First-principles data

TaCo2Al (Fm-3m), Ir substituting for Co, 1 in 16 by BEEF-vdW -> density of states within about 0.4 eV of the Fermi energy 0.463 states/eV per atom, spin polarization near EF 3.10 %, total spin magnetic moment of the cell 15.89 Bohr magnetons, maximum site-projected spin moment 1.097 Bohr magnetons
ZnPtSrBa (R3m, No. 160), Mg_Sr, on 1 of 7 sublattice sites by PET-OMAD-S (machine-learned potential) -> substitution energy 0.8 eV
MnTi2Se6 (C2/m, No. 12), In_Ti, on 1 of 6 sublattice sites by r2SCAN+rVV10 -> substitution energy 3.1 eV
CuY3 (P4/mmm, No. 123), (110) surface plane, 7.3 Å slab by HSE06 -> density of states within about 0.2 eV of the Fermi energy 1.397 states/eV per atom
Sn4GeC3 (P-43m, No. 215) by AM05 (remark: doubtful: it includes the strain energy of another functional's geometry) -> formation enthalpy 0.8 eV atom⁻¹
Sn2Bi3InSe8 (C2/m) by r2SCAN+rVV10 -> formation enthalpy -0.5 eV atom⁻¹
chalcopyrite AlAgS2 by HSE06 -> a-axis length 5.734 Å, c-axis lattice parameter 10.38 Å, theoretical density 3.873 g/cm³, average nearest-neighbor distance ⟨dNN⟩ 2.337 Å, mean separation ⟨d⟩ between sulfur and its 4 closest neighbors 2.416 Å [lab value: a = 5.707, c = 10.28 Å (chalcopyrite, 298 K), density = 3.94 g/cm³ (chalcopyrite)]
BiY2O2 (I4/mmm, No. 139) by PBEsol -> density of states within about 0.4 eV of the Fermi energy 0.137 states/eV per atom